Calculated properties

SnGe (I-4m2)
functional: PBEsol+SOC
theoretical bandgap: 0.00 eV

BaSrHf2O6 (No. 44), at 20 GPa
functional: HSE03
theoretical bandgap: 5.43 eV